Relaxed structures from a DFT study of interstitial H in amorphous In-W-Zn oxide (In:W:Zn = 3:1:2)

They can include metastable forms and reference structures, such as a clean host or a free molecule. Learned potentials proposed many of the starting structures, and made any amorphous part.

A periodic cell (HIn30O95W10Zn20, charge +1), relaxed in r2SCAN:
156
Lattice="12.6122 0 0 0 12.6122 0 0 0 12.6122" pbc="T T T"
Zn 8.422 2.149 0.084
Zn 12.211 6.213 0.096
O 9.987 11.831 0.183
O 0.111 0.013 0.266
O 8.857 8.929 0.308
O 1.071 7.506 0.379
O 6.083 10.911 0.39
Zn 4.309 10.026 0.589
O 7.617 3.781 0.671
O 10.383 6.858 0.757
O 2.327 4.457 0.872
Zn 2.681 6.437 0.933
O 1.043 10.283 0.871
In 8.209 10.903 0.865
In 11.599 10.686 1.044
W 1.916 12.39 1.018
Zn 5.932 0.392 1.063
In 8.87 5.449 1.113
In 11.015 1.02 1.231
O 2.218 1.503 1.243
O 5.122 2.231 1.159
O 3.47 11.467 1.58
O 6.753 6.075 1.659
O 3.992 8.582 1.891
O 9.079 1.583 2.016
O 12.001 2.647 2.068
O 12.341 5.642 2.071
Zn 9.745 8.301 2.087
Zn 0.788 8.579 2.143
In 6.168 3.887 2.232
Zn 3.466 2.531 2.341
O 7.309 12.361 2.356
O 11.459 9.151 2.517
O 9.985 4.42 2.644
O 11.2 12.092 2.653
O 8.725 10.056 2.814
O 1.407 12.113 2.845
O 2.17 6.869 2.886
W 11.914 4.205 2.951
O 8.739 6.891 3.014
O 4.293 4.115 3.093
O 6.604 8.682 3.061
O 6.741 2.189 3.43
O 5.048 6.692 3.525
W 6.983 7.009 3.513
W 3.637 7.948 3.532
W 8.259 1.236 3.599
O 1.11 4.005 3.599
In 6.681 10.754 3.638
O 1.91 9.257 3.701
In 3.094 11.145 3.773
O 4.975 11.917 3.865
O 3.166 1.482 4.011
O 6.95 4.977 4.064
In 10.271 10.259 4.174
In 12.531 12.506 4.216
Zn 8.867 4.43 4.266
O 9.065 12.328 4.434
O 9.26 2.448 4.583
O 4.211 9.272 4.589
In 1.432 5.786 4.735
O 11.507 4.584 4.778
In 4.731 4.807 4.972
In 4.946 1.03 5.092
O 12.44 1.704 5.088
In 1.776 2.516 5.099
O 11.981 10.769 5.12
O 3.295 6.661 5.213
O 7.094 0.669 5.301
O 7.171 7.263 5.35
O 9.861 8.386 5.272
O 0.154 7.287 5.397
In 0.828 9.398 5.544
O 1.919 11.57 5.579
Zn 10.925 2.805 5.656
In 10.833 6.613 5.749
O 6.91 10.577 5.688
O 4.909 2.91 5.937
O 9.278 5.292 5.958
O 1.88 4.272 6.16
In 8.143 8.944 6.297
O 9.366 10.754 6.399
W 8.299 12.228 6.37
O 4.26 12.451 6.768
O 5.313 5.492 6.874
In 7.449 5.499 6.858
O 9.525 0.711 7.005
O 2.26 1.534 6.974
O 2.019 8.523 7.057
In 3.783 7.218 7.225
W 2.247 12.351 7.266
O 5.154 8.754 7.482
O 12.331 9.223 7.541
In 5.397 10.796 7.458
O 10.874 2.675 7.57
O 0.414 12.244 7.71
O 7.468 3.603 7.772
O 11.678 6.613 7.841
O 7.133 12.192 7.794
In 5.443 3.292 7.881
O 1.88 6.302 7.949
Zn 11.257 0.64 8.018
H 11.537 3.272 8.048
W 0.604 7.677 8.09
O 2.897 10.84 8.129
In 1.681 4.248 8.228
O 7.585 9.412 8.212
Zn 9.042 2.802 8.542
O 7.708 6.393 8.697
O 3.613 3.769 8.829
Zn 12.245 10.671 8.805
O 12.431 4.036 9.048
In 6.364 7.9 9.017
Zn 8.948 10.246 9.237
O 10.494 11.354 9.188
O 2.496 0.44 9.315
O 4.386 6.909 9.303
Zn 11.102 5.533 9.352
O 5.478 1.96 9.644
O 8.64 1.351 9.73
Zn 3.489 1.974 9.74
O 5.326 11.266 9.737
O 0.819 8.012 9.807
In 6.828 0.337 9.896
O 11.62 1.055 9.92
O 9.768 4.195 9.896
Zn 4.181 5.194 10.206
Zn 8.089 5.205 10.195
O 9.236 8.519 10.184
In 3.247 11.159 10.17
O 0.883 10.829 10.314
In 0.801 0.304 10.694
O 2.16 5.108 10.654
O 8.035 11.31 10.741
In 9.873 0.038 10.78
In 11.475 3.049 10.763
O 6.044 4.757 10.932
O 11.093 6.675 10.938
Zn 3.991 7.903 10.913
O 6.049 8.362 11.066
Zn 6.414 10.264 11.131
O 0.977 2.311 11.224
O 3.467 2.924 11.489
O 3.241 9.521 11.535
W 9.981 7.98 11.676
In 1.029 9.172 11.666
In 5.619 2.843 11.754
O 8.345 6.388 11.796
W 1.827 3.859 11.884
O 2.619 12.278 11.905
O 6.877 1.13 12.018
O 11.374 9.189 11.964
O 10.247 1.936 12.117
O 12.573 4.391 12.072
O 4.156 6.504 12.273
In 6.25 6.545 12.263

A periodic cell (HIn30O95W10Zn20, charge +1), relaxed in HSE06:
156
Lattice="12.6122 0 0 0 12.6122 0 0 0 12.6122" pbc="T T T"
Zn 8.42 2.18 0.084
Zn 12.213 6.22 0.102
O 9.969 11.825 0.178
O 0.118 0.025 0.29
O 8.875 8.948 0.317
O 1.074 7.524 0.386
O 6.113 10.904 0.382
Zn 4.325 10.025 0.586
O 7.644 3.813 0.69
O 2.324 4.457 0.834
O 10.381 6.866 0.751
Zn 2.684 6.443 0.927
O 1.024 10.298 0.869
In 8.217 10.897 0.916
Zn 5.969 0.416 1.037
In 11.588 10.705 1.042
W 1.917 12.374 1.028
O 5.141 2.25 1.137
In 8.864 5.481 1.125
In 11.016 1.037 1.228
O 2.244 1.465 1.27
O 3.453 11.439 1.583
O 6.755 6.109 1.65
O 3.992 8.594 1.92
O 9.072 1.56 2.018
O 11.97 2.671 2.076
O 12.329 5.644 2.082
Zn 9.753 8.309 2.085
Zn 0.773 8.601 2.135
In 6.188 3.901 2.214
Zn 3.506 2.52 2.356
O 7.287 12.357 2.362
O 11.449 9.177 2.51
O 9.978 4.451 2.64
O 11.2 12.114 2.631
O 8.723 10.067 2.844
O 2.2 6.837 2.903
O 1.421 12.094 2.861
W 11.895 4.218 2.959
O 8.727 6.916 3.012
O 4.332 4.122 3.084
O 6.599 8.697 3.077
O 6.759 2.204 3.406
O 5.058 6.701 3.518
W 6.981 7.028 3.508
W 3.634 7.925 3.531
W 8.255 1.25 3.597
O 1.077 4.019 3.622
In 6.658 10.772 3.648
O 1.898 9.226 3.696
In 3.079 11.095 3.774
O 4.935 11.892 3.9
O 3.168 1.527 4.037
O 6.96 4.999 4.041
In 10.265 10.237 4.196
In 12.521 12.486 4.188
Zn 8.88 4.449 4.28
O 9.046 12.347 4.423
O 9.245 2.451 4.577
O 4.175 9.225 4.616
O 11.462 4.558 4.773
In 1.449 5.769 4.762
In 4.793 4.791 4.955
In 4.904 1.005 5.129
O 12.438 1.67 5.062
In 1.745 2.51 5.107
O 11.998 10.745 5.083
O 3.317 6.612 5.224
O 7.069 0.663 5.277
O 7.17 7.273 5.333
O 9.871 8.379 5.292
O 0.15 7.262 5.374
In 0.823 9.368 5.534
O 1.934 11.523 5.602
Zn 10.931 2.762 5.66
O 6.905 10.575 5.681
In 10.842 6.615 5.771
O 4.937 2.903 5.931
O 9.271 5.331 5.971
O 1.783 4.243 6.187
In 8.139 8.947 6.27
W 8.27 12.224 6.34
O 9.352 10.765 6.351
O 4.253 12.432 6.789
O 2.264 1.481 6.944
O 5.344 5.485 6.854
In 7.462 5.506 6.887
O 9.476 0.701 6.985
O 2.02 8.504 7.036
In 3.801 7.227 7.209
W 2.222 12.32 7.269
O 5.153 8.769 7.501
O 12.354 9.212 7.545
In 5.377 10.801 7.468
O 10.874 2.633 7.58
O 0.414 12.23 7.713
O 7.466 3.615 7.785
O 7.119 12.174 7.771
In 5.45 3.296 7.865
O 11.716 6.618 7.854
O 1.894 6.312 7.951
Zn 11.194 0.588 8.068
H 11.536 3.219 8.051
W 0.627 7.682 8.099
In 1.674 4.271 8.242
O 7.623 9.37 8.187
O 2.891 10.838 8.151
Zn 9.041 2.813 8.554
O 7.692 6.392 8.718
O 3.613 3.766 8.798
Zn 12.253 10.66 8.821
In 6.37 7.91 9.012
O 12.437 4.011 9.056
Zn 8.951 10.26 9.209
O 10.5 11.383 9.16
O 2.478 0.437 9.321
O 4.397 6.912 9.281
Zn 11.139 5.523 9.372
O 5.48 1.962 9.621
O 8.651 1.338 9.717
Zn 3.492 1.971 9.704
O 5.322 11.282 9.741
O 0.849 8.027 9.802
In 6.833 0.349 9.868
O 9.783 4.194 9.908
O 11.618 1.04 9.96
Zn 4.195 5.195 10.174
Zn 8.124 5.233 10.214
O 9.258 8.556 10.21
In 3.251 11.175 10.177
O 0.869 10.837 10.338
O 2.17 5.099 10.633
In 0.804 0.307 10.712
O 8.035 11.331 10.684
In 9.857 0.032 10.788
In 11.477 3.036 10.771
O 11.082 6.697 10.938
Zn 4.004 7.911 10.897
O 6.023 4.753 10.961
O 6.058 8.366 11.048
Zn 6.434 10.277 11.124
O 0.97 2.309 11.251
O 3.451 2.917 11.465
O 3.245 9.531 11.522
In 5.59 2.839 11.732
W 9.989 7.996 11.687
In 1.04 9.187 11.675
O 8.34 6.413 11.807
W 1.826 3.862 11.86
O 2.61 12.268 11.92
O 6.879 1.163 11.99
O 12.584 4.405 12.043
O 11.38 9.188 11.976
O 10.244 1.939 12.123
O 4.164 6.542 12.279
In 6.246 6.552 12.258

A periodic cell (In30O95W10Zn20), relaxed in r2SCAN:
155
Lattice="12.6122 0 0 0 12.6122 0 0 0 12.6122" pbc="T T T"
Zn 8.399 2.124 0.098
Zn 12.185 6.252 0.051
O 9.973 11.844 0.225
O 0.067 12.598 0.292
O 1.03 7.535 0.367
O 8.829 8.927 0.382
O 6.026 10.897 0.427
Zn 4.239 10.021 0.593
O 7.579 3.751 0.716
O 10.325 6.879 0.815
In 8.175 10.895 0.838
O 2.344 4.46 0.9
Zn 2.651 6.481 0.945
O 1.044 10.283 0.879
W 1.885 12.404 1.02
Zn 5.863 0.337 1.124
In 8.813 5.455 1.109
In 11.585 10.674 1.055
O 5.096 2.209 1.228
In 10.975 0.976 1.272
O 2.17 1.517 1.263
O 3.463 11.523 1.571
O 6.737 6.071 1.69
O 9.043 1.536 2.023
O 12.313 5.627 2.03
O 3.951 8.665 1.952
O 11.945 2.616 2.095
Zn 9.698 8.318 2.14
Zn 0.815 8.597 2.155
Zn 3.449 2.558 2.311
In 6.146 3.902 2.288
O 7.293 12.329 2.403
O 11.455 9.157 2.541
O 9.931 4.417 2.62
O 11.214 12.057 2.742
O 2.164 6.956 2.839
O 1.378 12.128 2.847
W 11.83 4.209 2.915
O 8.702 10.072 2.853
O 4.263 4.123 3.142
O 8.73 6.886 3.097
O 6.585 8.658 3.052
O 6.703 2.168 3.451
W 8.206 1.182 3.603
O 1.048 3.988 3.57
O 5.009 6.711 3.64
W 6.968 7.001 3.569
W 3.665 8.026 3.613
In 6.658 10.708 3.683
O 1.907 9.331 3.779
In 3.081 11.199 3.771
O 4.977 11.932 3.857
O 3.209 1.479 3.981
O 6.928 4.981 4.109
In 10.296 10.339 4.142
Zn 8.826 4.418 4.278
In 12.578 12.457 4.319
O 9.2 2.452 4.534
In 1.462 5.823 4.544
O 9.101 12.344 4.519
O 4.277 9.387 4.596
O 11.465 4.582 4.734
In 1.772 2.515 4.974
In 4.977 1.041 5.072
In 4.591 4.699 5.076
O 12.456 1.693 5.154
O 3.112 6.965 5.225
O 0.092 7.24 5.209
O 11.995 10.717 5.218
O 7.07 0.622 5.281
O 9.893 8.479 5.304
O 7.187 7.325 5.382
Zn 10.842 2.742 5.548
O 1.907 11.818 5.541
In 0.758 9.245 5.567
In 10.787 6.636 5.67
O 6.921 10.561 5.728
O 2.419 4.341 5.827
O 9.237 5.339 5.938
O 5.05 2.859 6.021
In 8.206 8.998 6.365
W 8.305 12.29 6.45
O 9.383 10.848 6.606
In 7.383 5.498 6.83
O 5.249 5.616 6.814
O 4.258 12.514 6.808
O 2.236 1.734 6.991
O 9.319 0.925 7.083
O 1.906 8.487 7.175
W 2.287 12.473 7.25
In 3.725 7.247 7.253
O 10.778 2.937 7.4
In 5.458 10.813 7.486
O 5.067 8.803 7.557
O 12.218 9.077 7.688
O 0.429 12.445 7.718
O 7.532 3.616 7.758
O 11.705 6.394 7.754
O 7.068 12.248 7.841
In 2.001 4.05 7.88
O 1.829 6.17 7.906
Zn 12.117 1.628 8.03
In 5.598 3.096 7.978
O 2.763 10.909 8.065
W 0.538 7.551 8.18
Zn 11.354 4.569 8.284
O 7.535 9.446 8.257
Zn 9.074 2.631 8.447
O 7.763 6.436 8.638
Zn 12.172 10.819 8.668
O 0.306 3.418 8.788
O 3.783 3.719 8.825
In 6.344 7.88 9.018
O 2.494 0.484 9.31
O 4.352 6.912 9.308
Zn 8.907 10.18 9.366
O 10.502 11.142 9.486
O 5.49 1.874 9.733
O 10.047 4.155 9.735
O 8.588 1.373 9.836
Zn 3.509 1.967 9.797
O 5.264 11.233 9.752
O 11.623 1.116 9.903
O 0.816 7.854 9.888
In 6.824 0.273 10.003
Zn 8.801 5.588 10.029
In 3.178 11.15 10.135
Zn 4.157 5.184 10.164
O 0.885 10.84 10.248
O 9.098 8.44 10.264
In 0.774 0.312 10.702
O 2.234 5.066 10.701
In 9.913 0.058 10.751
In 11.502 3.077 10.857
Zn 3.976 7.899 10.938
O 7.973 11.268 10.86
O 11.008 6.683 11.009
O 5.796 4.713 11.079
O 6.036 8.315 11.06
Zn 6.333 10.214 11.169
O 0.899 2.277 11.401
O 3.204 9.534 11.515
O 3.415 2.808 11.553
In 0.988 9.193 11.642
W 9.982 7.989 11.722
In 5.594 2.814 11.84
O 8.331 6.325 11.785
W 1.849 3.834 11.92
O 2.568 12.289 11.898
O 12.6 4.445 12.05
O 11.359 9.227 11.968
O 6.835 1.091 12.107
O 10.238 1.939 12.153
In 6.223 6.462 12.242
O 4.147 6.651 12.396

A periodic cell (In30O95W10Zn20), relaxed in HSE06:
155
Lattice="12.6122 0 0 0 12.6122 0 0 0 12.6122" pbc="T T T"
Zn 12.178 6.256 0.049
Zn 8.386 2.147 0.112
O 9.959 11.832 0.238
O 0.066 12.608 0.32
O 1.023 7.55 0.361
O 8.844 8.947 0.417
O 6.057 10.891 0.423
Zn 4.255 10.018 0.587
O 7.601 3.778 0.746
O 2.327 4.474 0.849
O 10.323 6.887 0.813
Zn 2.656 6.499 0.919
O 1.023 10.295 0.872
In 8.184 10.887 0.914
W 1.88 12.39 1.027
Zn 5.898 0.351 1.103
In 8.794 5.49 1.129
In 11.574 10.679 1.065
O 5.109 2.22 1.212
In 10.964 0.966 1.289
O 2.186 1.482 1.285
O 3.442 11.497 1.569
O 6.715 6.096 1.679
O 3.941 8.658 1.95
O 9.031 1.509 2.033
O 12.297 5.606 2.034
O 11.903 2.627 2.111
Zn 0.805 8.603 2.142
Zn 9.71 8.32 2.164
Zn 3.489 2.526 2.329
In 6.155 3.917 2.277
O 7.272 12.32 2.414
O 11.452 9.172 2.546
O 9.917 4.441 2.617
O 2.181 6.938 2.833
O 11.219 12.057 2.75
W 11.797 4.211 2.925
O 8.7 10.078 2.904
O 1.389 12.113 2.859
O 4.286 4.123 3.14
O 8.703 6.892 3.079
O 6.577 8.668 3.058
O 6.712 2.178 3.435
W 8.198 1.2 3.61
O 1.004 3.995 3.609
O 5.005 6.722 3.634
W 6.951 7.014 3.564
W 3.659 8.017 3.6
In 6.633 10.718 3.697
O 1.901 9.31 3.766
In 3.07 11.166 3.764
O 4.945 11.919 3.879
O 3.212 1.513 4.011
O 6.925 4.998 4.083
In 10.297 10.336 4.173
Zn 8.825 4.44 4.293
In 12.588 12.436 4.314
O 9.185 2.459 4.533
In 1.489 5.816 4.533
O 9.082 12.368 4.505
O 4.261 9.374 4.575
O 11.408 4.557 4.733
In 1.755 2.516 4.984
In 4.943 1.007 5.107
O 12.462 1.666 5.141
In 4.631 4.648 5.073
O 3.095 6.995 5.219
O 0.084 7.201 5.185
O 12.025 10.689 5.198
O 7.049 0.614 5.261
O 9.906 8.462 5.316
O 7.184 7.338 5.358
In 0.752 9.192 5.535
Zn 10.841 2.705 5.566
O 1.926 11.804 5.552
In 10.791 6.625 5.7
O 6.914 10.563 5.727
O 2.449 4.333 5.813
O 5.089 2.831 6.028
O 9.213 5.376 5.952
In 8.206 9.002 6.329
W 8.278 12.282 6.421
O 9.382 10.86 6.531
O 5.262 5.637 6.766
O 4.26 12.498 6.829
In 7.38 5.507 6.867
O 2.265 1.692 6.969
O 9.269 0.92 7.051
In 3.741 7.272 7.23
O 1.889 8.492 7.161
W 2.27 12.457 7.25
O 10.781 2.914 7.419
In 5.437 10.822 7.501
O 5.078 8.818 7.567
O 12.211 9.05 7.71
O 0.437 12.437 7.718
O 7.525 3.626 7.776
O 11.748 6.375 7.757
O 7.066 12.222 7.825
In 2.043 4.1 7.864
O 1.859 6.196 7.895
In 5.616 3.058 7.977
Zn 12.145 1.636 8.066
O 2.771 10.916 8.078
W 0.552 7.556 8.185
O 7.584 9.4 8.225
Zn 11.395 4.539 8.312
Zn 9.076 2.639 8.454
O 0.37 3.405 8.727
O 7.753 6.423 8.672
Zn 12.18 10.807 8.689
O 3.811 3.721 8.799
In 6.361 7.89 9.014
O 2.476 0.481 9.319
O 4.375 6.917 9.28
Zn 8.917 10.18 9.348
O 10.506 11.155 9.48
O 5.483 1.857 9.719
O 8.598 1.366 9.829
Zn 3.499 1.973 9.765
O 10.08 4.158 9.761
O 5.26 11.241 9.757
O 11.628 1.119 9.935
O 0.837 7.861 9.881
In 6.832 0.28 9.986
Zn 4.177 5.194 10.144
Zn 8.846 5.618 10.058
In 3.179 11.166 10.139
O 9.08 8.469 10.317
O 0.881 10.852 10.267
In 0.777 0.32 10.723
O 2.236 5.054 10.663
In 9.9 0.044 10.752
O 7.977 11.291 10.805
In 11.472 3.055 10.909
Zn 3.991 7.916 10.908
O 10.976 6.711 11.006
O 6.044 8.322 11.043
O 5.78 4.702 11.111
Zn 6.364 10.226 11.168
O 0.883 2.285 11.416
O 3.392 2.805 11.53
O 3.202 9.544 11.499
In 0.991 9.208 11.644
W 9.977 8.008 11.749
In 5.556 2.804 11.827
O 8.321 6.342 11.808
W 1.84 3.845 11.884
O 2.555 12.285 11.912
O 12.599 4.46 12.009
O 11.356 9.229 11.981
O 6.829 1.121 12.084
O 10.224 1.917 12.174
In 6.216 6.466 12.235
O 4.149 6.67 12.365

A periodic cell (HIn30O95W10Zn20, charge +1), relaxed in r2SCAN:
156
Lattice="12.6122 0 0 0 12.6122 0 0 0 12.6122" pbc="T T T"
Zn 12.235 6.283 0.006
Zn 8.341 2.108 0.212
O 0.07 0.059 0.324
O 1.156 7.515 0.267
O 9.943 11.824 0.257
O 6.076 10.991 0.407
Zn 4.239 10.146 0.535
O 7.47 3.809 0.664
O 10.343 6.894 0.714
Zn 2.756 6.427 0.824
O 0.967 10.305 0.847
Zn 5.673 0.304 0.917
In 8.926 5.386 0.885
O 2.415 4.431 0.957
In 8.218 10.657 0.954
W 1.833 12.483 1.043
O 5.082 2.235 1.238
In 11.495 10.538 1.236
In 10.92 0.917 1.325
O 2.183 1.576 1.314
O 7.188 6.48 1.508
O 3.476 11.59 1.592
O 4.057 8.646 1.767
O 8.889 1.325 2.003
O 12.322 5.645 2.038
Zn 1.161 8.613 1.985
O 12.015 2.525 2.069
Zn 10.499 7.918 2.302
O 9.672 9.777 2.255
Zn 3.44 2.673 2.36
In 6.222 3.729 2.402
O 9.963 4.284 2.356
O 2.372 6.911 2.749
O 7.544 11.858 2.734
W 11.865 4.144 2.83
O 11.201 12.045 2.822
O 12.043 8.93 2.912
O 1.358 12.146 2.867
O 7.176 8.841 3.009
O 4.375 4.209 3.223
O 6.704 1.91 3.446
O 5.331 6.877 3.36
O 9.189 6.881 3.365
W 7.374 7.084 3.409
W 3.908 7.973 3.435
O 1.058 3.965 3.569
W 8.186 0.897 3.651
O 2.174 9.322 3.715
O 7.208 5.003 3.785
In 3.067 11.257 3.776
In 6.372 10.572 4.002
O 4.919 12.021 3.996
O 3.3 1.664 4.078
Zn 8.987 4.244 4.119
In 10.218 10.292 4.199
In 1.588 5.804 4.436
O 4.604 9.353 4.382
In 12.557 12.42 4.398
O 9.245 2.207 4.467
O 11.31 4.391 4.577
O 9.203 12.105 4.798
In 1.726 2.504 5.044
O 12.604 7 4.999
In 0.522 9.025 4.968
O 3.35 6.867 5.109
In 5.018 1.11 5.213
O 12.442 1.665 5.2
In 4.524 4.668 5.209
O 7.235 7.31 5.221
O 7.099 0.464 5.319
O 11.95 10.668 5.287
O 9.862 8.579 5.508
O 1.904 11.978 5.539
Zn 10.791 2.633 5.585
In 10.659 6.606 5.566
O 2.428 4.348 5.856
O 9.24 5.168 5.854
O 7.063 10.48 5.925
O 5.354 2.921 6.134
W 8.336 12.248 6.626
In 7.434 5.609 6.678
O 1.549 8.546 6.846
In 8.193 8.868 6.756
O 5.351 5.53 6.912
O 4.228 12.536 6.891
O 9.292 0.991 7.14
O 2.23 1.8 7.062
In 3.481 7.408 7.193
O 9.276 10.836 7.309
W 2.292 12.53 7.272
O 10.783 3.023 7.412
O 4.852 8.898 7.449
In 5.474 10.868 7.649
O 11.644 6.456 7.671
O 1.771 6.286 7.803
O 0.389 12.557 7.758
O 11.954 9.164 7.935
O 6.969 12.45 7.858
In 1.952 4.212 7.953
O 7.823 7.138 7.992
Zn 12.141 1.747 8.098
In 5.644 3.486 8.11
W 0.383 7.712 8.101
O 2.645 10.945 8.104
O 7.637 4.117 8.306
Zn 11.295 4.679 8.367
Zn 9.157 2.684 8.5
O 7.158 9.709 8.53
Zn 12.272 10.941 8.6
O 0.268 3.526 8.852
O 3.739 3.871 8.893
In 6.124 7.923 8.896
O 2.5 0.549 9.348
O 4.244 6.981 9.264
Zn 8.845 10.322 9.33
O 5.517 2.078 9.73
Zn 3.531 2.054 9.762
O 10.045 4.15 9.823
O 0.939 7.977 9.766
O 5.21 11.378 9.841
O 8.572 1.479 9.864
O 9.499 8.54 9.859
O 10.686 11.095 9.859
In 6.77 0.419 9.988
O 11.566 1.158 9.968
Zn 8.257 5.011 10.004
In 3.136 11.213 10.169
Zn 4.148 5.306 10.3
O 0.863 10.906 10.27
H 10.94 10.481 10.581
In 0.749 0.355 10.719
O 8.003 11.437 10.738
O 2.177 5.125 10.781
In 9.82 0.187 10.906
In 11.5 3.11 10.928
O 6.057 4.834 10.885
Zn 3.942 7.963 10.946
O 11.176 6.745 10.963
O 5.993 8.385 10.993
Zn 6.444 10.277 11.09
O 0.965 2.308 11.373
O 3.49 2.916 11.547
O 8.446 6.299 11.485
W 9.92 7.954 11.469
O 3.171 9.578 11.527
In 0.913 9.213 11.592
In 5.644 2.973 11.841
O 2.559 12.34 11.947
W 1.866 3.844 11.964
O 11.286 9.233 11.996
O 6.779 1.167 12.093
O 10.193 1.995 12.25
O 12.61 4.41 12.17
O 4.253 6.498 12.221
In 6.376 6.641 12.16
O 8.588 8.901 12.445

A periodic cell (HIn30O95W10Zn20, charge +1), relaxed in HSE06:
156
Lattice="12.6122 0 0 0 12.6122 0 0 0 12.6122" pbc="T T T"
O 9.95 11.817 0.25
Zn 8.387 2.162 0.252
O 1.147 7.534 0.263
O 0.104 0.07 0.364
O 6.1 10.909 0.364
Zn 4.265 10.096 0.537
O 7.524 3.847 0.686
O 10.354 6.909 0.705
Zn 2.768 6.47 0.815
O 2.393 4.475 0.891
In 8.913 5.45 0.923
O 0.93 10.305 0.857
In 8.219 10.643 0.923
Zn 5.999 0.274 1.069
W 1.865 12.435 1.075
In 11.479 10.545 1.237
In 10.955 0.906 1.33
O 5.178 2.249 1.258
O 2.274 1.5 1.366
O 7.128 6.489 1.498
O 3.411 11.456 1.62
O 3.974 8.571 1.749
O 8.943 1.308 2.027
O 12.327 5.621 2.026
Zn 1.133 8.607 1.988
O 12.012 2.552 2.053
O 9.974 4.313 2.344
Zn 10.46 7.95 2.288
O 9.645 9.823 2.263
Zn 3.558 2.574 2.408
In 6.244 3.815 2.38
O 7.34 11.991 2.567
W 11.861 4.149 2.832
O 2.358 6.875 2.77
O 11.225 12.046 2.821
O 12.009 8.937 2.912
O 1.373 12.134 2.905
O 7.138 8.873 3.011
O 4.403 4.206 3.24
O 9.13 6.914 3.305
O 6.761 2.012 3.437
O 5.307 6.896 3.373
W 7.333 7.122 3.4
W 3.871 7.957 3.44
O 1.018 3.988 3.639
W 8.184 0.975 3.656
O 2.131 9.284 3.725
O 7.223 5.046 3.777
In 3.046 11.185 3.796
In 6.34 10.649 3.94
O 4.847 12.048 4.004
Zn 9.021 4.326 4.115
O 3.318 1.746 4.172
In 10.217 10.306 4.194
O 4.571 9.393 4.289
In 12.572 12.409 4.396
O 9.23 2.231 4.481
In 1.6 5.811 4.472
O 11.264 4.368 4.566
O 9.097 12.077 4.687
O 12.59 6.993 5.011
In 0.485 9.014 4.962
In 1.704 2.525 5.089
O 3.301 6.951 5.124
O 12.45 1.644 5.196
In 4.544 4.514 5.239
O 7.222 7.332 5.199
O 7.055 0.473 5.267
In 4.957 1.048 5.305
O 11.94 10.668 5.27
O 9.844 8.589 5.484
Zn 10.81 2.631 5.598
In 10.667 6.65 5.636
O 1.906 11.915 5.573
O 2.451 4.357 5.893
O 9.252 5.225 5.867
O 7.024 10.501 5.86
O 5.377 2.832 6.203
W 8.277 12.244 6.572
In 7.446 5.618 6.675
In 8.141 8.891 6.683
O 5.403 5.44 6.866
O 1.487 8.582 6.863
O 4.213 12.476 6.932
O 9.265 0.972 7.016
O 2.258 1.726 7.046
In 3.425 7.492 7.183
O 9.236 10.846 7.231
W 2.256 12.488 7.289
O 10.792 2.991 7.434
O 4.838 8.913 7.431
O 11.648 6.455 7.698
In 5.456 10.872 7.668
O 1.761 6.338 7.797
O 0.387 12.538 7.766
O 6.961 12.459 7.828
O 7.803 7.182 7.931
In 1.999 4.301 8.004
O 11.911 9.159 7.962
Zn 12.174 1.749 8.137
In 5.695 3.47 8.139
W 0.353 7.736 8.123
O 2.63 10.927 8.146
O 7.665 4.134 8.333
Zn 11.326 4.649 8.391
Zn 9.17 2.675 8.501
O 7.143 9.721 8.475
Zn 12.274 10.938 8.651
O 0.325 3.524 8.805
O 3.781 3.852 8.877
In 6.12 7.932 8.854
O 4.259 6.968 9.212
Zn 8.832 10.323 9.285
O 2.49 0.54 9.371
Zn 3.55 2.042 9.749
O 8.603 1.418 9.812
O 5.541 2.054 9.754
O 10.082 4.117 9.848
O 0.918 7.997 9.771
O 5.213 11.381 9.837
O 9.472 8.552 9.881
O 10.666 11.093 9.858
In 6.791 0.404 9.999
O 11.602 1.149 10.001
Zn 8.311 4.994 10.038
In 3.146 11.224 10.188
Zn 4.189 5.301 10.296
O 0.853 10.919 10.306
H 10.903 10.473 10.575
O 2.193 5.105 10.702
O 8.005 11.422 10.717
In 0.774 0.359 10.776
In 9.828 0.175 10.91
O 6.052 4.786 10.932
Zn 3.952 7.959 10.899
O 6.01 8.352 10.94
In 11.506 3.084 10.972
O 11.153 6.757 10.95
Zn 6.44 10.256 11.071
O 0.972 2.313 11.414
O 3.492 2.919 11.541
O 8.443 6.301 11.494
W 9.92 7.963 11.471
O 3.175 9.567 11.501
In 0.917 9.233 11.608
In 5.638 2.921 11.864
W 1.881 3.866 11.92
O 11.274 9.238 11.986
O 2.565 12.307 11.977
O 6.858 1.172 12.113
O 0.018 4.436 12.106
In 6.371 6.624 12.136
O 4.254 6.507 12.182
O 10.213 1.965 12.255
O 8.599 8.876 12.468
Zn 12.235 6.29 12.602
